DFT results

crystal	symmetry	case	method	defect formation energy [eV]
Cd4Zn4SSe7	P3m1	neutral Se vacancy (site 7 of 7), 48-atom cell, from the pure elements	DFT (r2SCAN)	3.76
Sr2Pd4Zn5	Fmmm	neutral Zn vacancy (site 3 of 3), 33-atom cell, from the pure elements	DFT (PBEsol)	1.33